Simulation summary

According to HSE06 with spin-orbit coupling where it matters, at 300 K, BaMg₂P₂ [P3̄m1, No. 164] has a density-of-states mass of the holes in HSE06 of 1.04 mₑ. According to r²SCAN, CuBe₂GaS₄ [I4̄, No. 82] (remark: no self-trapped carrier was found) has a hole self-trapping energy of 0.00 eV. According to r²SCAN, beta1-NiZn(101) surface [P4/mmm, No. 123] (remark: on (101), with the saddle 0.32 eV below the gas) has a barrier to splitting gaseous H2S in r2SCAN of 0.00 eV. At the r²SCAN level, NaSbTe2 [R-3m] shows an energy of the cheapest swap of two unlike atoms of 0.25 eV. According to PET-MAD, HfCuGe(112) surface [I4/mmm, No. 139] has an adsorption energy of whole H2 by a learned potential, which relaxed the structures of -0.38 eV. At the r2SCAN+U level, NdCu₃Ga₄O₁₂ [Im3̄, No. 204] shows a shear modulus of 116 GPa and a Young's modulus of 295 GPa. According to r2SCAN+rVV10, against HSE06's band edges, the point defect Pᵢ in AgC₂N₃ [P3₁21, No. 152] has a defect's donor level, below the conduction-band bottom of 2.65 eV, a defect's acceptor level, above the valence-band top of 2.39 eV and a defect's deepest level, from the nearer band edge of 1.98 eV. According to r2SCAN+rVV10, ScIr₂Ga₇ [I4/mmm, No. 139] has a volume of 16.8 Å³ per atom. According to a search for surface states (r2SCAN), TiW₂O₈ [C2/c, No. 15] has a calculated reach of empty surface states into the gap of 0.02 eV, a calculated reach of filled surface states into the gap of 0.05 eV and a calculated part of the gap that surface states fill of 0.08 eV. At the r²SCAN level, Zr₂Si(101) surface [I4/mcm, No. 140] shows a surface energy of 2.10 J/m². According to r²SCAN, Sr3AlGe2 [C2/m] has a density of 3.80 g/cm³, an energy above competing phases of 92 meV/atom, a cohesive energy of 3.33 eV/atom and a states at Fermi level of 0.43 per eV per atom. According to r²SCAN, ZnZr₄N₃ [P6₃/mmc, No. 194] has a shear modulus of 98 GPa and a Young's modulus of 250 GPa. At the r²SCAN level, CaIrSi₂(100) surface [Cmcm, No. 63] shows a surface energy of 1.29 J/m². According to r²SCAN, CrB-type CaSi [Cmcm, No. 63] has a shear modulus of 42 GPa and a Young's modulus of 101 GPa. According to r2SCAN+rVV10, cubic BaCeO₃(210) surface has a surface energy of 1.06 J/m². According to r²SCAN, TiTaMo(310) surface [C2/m, No. 12] has a surface energy of 2.55 J/m².